First-principles data

| compound | symmetry | theory | calculated Eg^dir (G0W0+SOC) [eV] | calculated G₀W₀+SOC gap difference Eg(direct) − Eg(fundamental) [eV] |
|---|---|---|---|---|
| chalcopyrite zinc silicon phosphide | I-42d | G0W0 from r2SCAN (with r2SCAN's spin-orbit coupling added) | 2.19 | 0.00 |
| Cs2S2 (dicesium disulfide) | P63/mmc | G0W0 from r2SCAN (with r2SCAN's spin-orbit coupling added) | 3.89 | 0.00 |
| LiTlCl4 | I-4 | G0W0 from r2SCAN (with r2SCAN's spin-orbit coupling added) | 4.94 | 0.00 |
| Li5TaSi2O9 | P4mm | G0W0 from r2SCAN (with r2SCAN's spin-orbit coupling added) | 6.24 | 0.30 |
| Cs3KI4 | Pm-3m | G0W0 from r2SCAN (with r2SCAN's spin-orbit coupling added) | 6.06 | 0.00 |
| Ba2Y3Si2O8F5 | Pba2 | G0W0 from r2SCAN (with r2SCAN's spin-orbit coupling added) | 7.88 | 0.00 |
| Hg5Re2O10 | P21/c | G0W0 from r2SCAN (with r2SCAN's spin-orbit coupling added) | 3.14 | 0.25 |
| Sr2OsH6 | Fm-3m | G0W0 from r2SCAN (with r2SCAN's spin-orbit coupling added) | 4.09 | 0.11 |